First-principles data

Compound  Space group  Method  Energy separation between the two highest valence bands [eV]
RbK2ZnCl5  I4/mcm  r2SCAN+rVV10  0.03
triclinic C6H15F4NS  P-1  r2SCAN+rVV10  0.00
monoclinic SrGeS2  C2/m  r2SCAN+rVV10  1.22
NaLiSc2F8  Cmmm  r2SCAN meta-GGA  0.01
triclinic BaCl4  P-1  r2SCAN+rVV10  0.12
tetragonal Ba4Bi2S  I4/mmm  r2SCAN+rVV10  0.12
BaSiP2  I-42d  r2SCAN+rVV10  0.83
orthorhombic RbSrSb  Pnma  r2SCAN+rVV10  0.00
triclinic C21H17N  P-1  r2SCAN+rVV10  0.18
Mg2B2O5  P1  r2SCAN meta-GGA  0.69
cubic Rb2TiAt6  Fm-3m  r2SCAN+rVV10  0.00
orthorhombic CsRbAl2As2O7  Imm2  r2SCAN meta-GGA  0.50